Ru(0001) with 1 ML of H in fcc sites, C atom (in C8H25N4Ti, which has no bond to the surface; bonded to 3 H and N; one of 8 alike) of reacted Ti(NMe2)4 (turned into C8H25N4Ti (with H from the slab, with no bond to the surface)), surface coverage 0.99 nm⁻² by r2SCAN ΔSCF on r2SCAN+rVV10 geometries (remark: its lab check passed, but had no case like this; other products may be lower; the hole is probably overscreened in this small cell; a charge-transfer final state, so the main line may lie higher) → core-level C 1s binding energy (from the Fermi level, calibrated to one measured line) 286.85 eV
Pca2₁ ZrO₂, epitaxially strained to the (111) plane of the polar phase at +1% biaxial strain, in its own lowest-energy orientation by r²SCAN (remark: not checked against measurements) → shortest edge of the pseudocubic cell 5.091 Å, middle edge of the pseudocubic cell 5.113 Å, longest edge of the pseudocubic cell 5.312 Å
anatase TiO₂ (I4₁/amd), N incorporated on the O sublattice (N_O), charge -1, atom: O with 3 Ti at 1.89 to 2.12 Å, 4.0 Å from the defect by PBEsol ΔSCF on r2SCAN geometries (remark: such values missed their lab check) → core-level O 1s binding-energy shift (relative to the perfect crystal) -0.19 eV
the gas-phase addition MoO2I2 + N2H4 → MoO(NH2NH)(OH)I2 by ωB97X-D3(BJ) → H-N distance (broken bond, in the product) 4.10 Å, H-N Mayer bond order (broken bond, in the product) 0.00, Mo-N distance (new bond in the product) 1.96 Å, Mo-N Mayer bond order (new bond in the product) 1.52, H-O distance (new bond in the product) 0.96 Å, H-O Mayer bond order (new bond in the product) 0.94
Hf_Mo–H_ad complex in free-standing monolayer 2H-MoS₂ by HSE06 (remark: the same atoms are lower as another defect; the spin is unsure; such sites, shapes and spins missed their lab check) → net spin moment (charge +1) 2 μB
Ir_3 on clean Ti-terminated TiN(111), lowest-energy structure found, unreacted with the surface by r2SCAN+rVV10 (remark: this method missed its lab check; the slab's magnetism may be an artefact) → energy per atom relative to the bulk metal -0.39 eV, binding energy per atom against free atoms (positive if bound) 7.96 eV
Si(100)-(2×1), with one H on each dimer atom, after replacing 1.7 H per nm² by Cl, 1.18 nm² cell by r2SCAN+rVV10 → number of broken back bonds in the cell 0.0
cubic Al₃Sc (Pm3̄m), Cu3Au-type (L1_2), tensile loading in the [111] direction, zero transverse and shear stresses by RPBE → true tensile stress (at 30% tensile strain) 13.6 GPa, true tensile stress (at 32.5% tensile strain) 13.4 GPa, true tensile stress (at 35% tensile strain) 13.1 GPa
gaseous PhNO2, name: nitrobenzene by ωB97M-V//ωB97X-D3(BJ) → change in the cation's energy on relaxing from the neutral's geometry -0.14 eV, change in the anion's energy on relaxing from the neutral's geometry -0.38 eV
trigonal V₂N (P3̄1m), Co dissolved, rich limits from the elemental reference phases or the onset of spontaneous vacancy formation, neglecting secondary compound phases by PBEsol on r2SCAN geometries (remark: the same calculation in r2SCAN missed its lab check; this route is in doubt) → equilibrium activation energy of diffusion by V vacancies, from its most stable site (V-rich) 5.26 eV, equilibrium activation energy of diffusion by V vacancies, from its most stable site (N-rich) 3.58 eV
gaseous V(OiPr)2⁻, triplet, anion of: diisopropoxovanadium by ωB97X-D3(BJ) → zero-point energy 5.318 eV
bare, unpassivated amorphous InGaZnO₄, As atom (bonded to 3 H, and to Zn of the surface) of intact adsorbed AsH3, surface coverage 0.86 nm⁻² by r2SCAN ΔSCF on r2SCAN+rVV10 geometries (remark: its lab check passed, but had no case like this; one small patch, and a learned potential made the glass; its calibration, in a metal, may not carry over) → core-level As 3d5/2 binding energy (from the vacuum level of the adsorbate-free surface, calibrated to one measured line) 49.67 eV